Simulation summary

pair of neutral Rb and In atoms in vacuum, lowest state found, impact parameter b = 0, vs. E_cm by scalar-relativistic LDA (remark: not checked against measurements) -> distance of closest approach (at 1000 eV) 0.681 Å, distance of closest approach (at 3000 eV) 0.479 Å
pair of neutral Br and Bi atoms in vacuum, lowest state found, impact parameter b = 0, vs. E_cm by scalar-relativistic ωB97M-V (remark: not checked against measurements) -> distance of closest approach (at 300 eV) 0.971 Å, distance of closest approach (at 1000 eV) 0.719 Å, distance of closest approach (at 3000 eV) 0.522 Å
pair of neutral Tc and W atoms in vacuum, lowest state found, impact parameter b = 0, vs. E_cm by scalar-relativistic LDA (remark: not checked against measurements; lacks spin-orbit coupling, which matters here) -> distance of closest approach (at 1 eV) 1.571 Å, distance of closest approach (at 3 eV) 1.542 Å, distance of closest approach (at 10 eV) 1.464 Å, distance of closest approach (at 30 eV) 1.335 Å, distance of closest approach (at 100 eV) 1.138 Å
an isolated pair of neutral I and Ir atoms, lowest electronic state found, head-on collision, by centre-of-mass energy by scalar-relativistic MP2 (remark: not checked against measurements; lacks spin-orbit coupling, which matters here) -> distance of closest approach (at 1 eV) 1.945 Å, distance of closest approach (at 3 eV) 1.871 Å, distance of closest approach (at 10 eV) 1.719 Å, distance of closest approach (at 30 eV) 1.524 Å, distance of closest approach (at 100 eV) 1.270 Å
pair of neutral Na and Zn atoms in vacuum, lowest state found, impact parameter b = 0, vs. E_cm by scalar-relativistic r2SCAN (remark: not checked against measurements) -> distance of closest approach (at 1 eV) 2.141 Å, distance of closest approach (at 3 eV) 1.813 Å, distance of closest approach (at 10 eV) 1.421 Å, distance of closest approach (at 30 eV) 1.129 Å, distance of closest approach (at 100 eV) 0.872 Å, distance of closest approach (at 300 eV) 0.646 Å
pair of neutral Zr and Pt atoms in vacuum, lowest state found, impact parameter b = 0, vs. E_cm by scalar-relativistic MP2 (remark: not checked against measurements) -> distance of closest approach (at 300 eV) 0.954 Å
pair of neutral Se and Rh atoms in vacuum, lowest state found, impact parameter b = 0, vs. E_cm by scalar-relativistic CCSD(T) (remark: not checked against measurements) -> distance of closest approach (at 1 eV) 1.736 Å, distance of closest approach (at 3 eV) 1.671 Å, distance of closest approach (at 10 eV) 1.533 Å, distance of closest approach (at 30 eV) 1.348 Å, distance of closest approach (at 100 eV) 1.110 Å, distance of closest approach (at 300 eV) 0.883 Å
pair of neutral Co and Br atoms in vacuum, lowest state found, impact parameter b = 0, vs. E_cm by scalar-relativistic Hartree-Fock (remark: not checked against measurements) -> distance of closest approach (at 1 eV) 1.827 Å, distance of closest approach (at 3 eV) 1.732 Å, distance of closest approach (at 10 eV) 1.539 Å, distance of closest approach (at 30 eV) 1.293 Å, distance of closest approach (at 100 eV) 1.019 Å, distance of closest approach (at 300 eV) 0.797 Å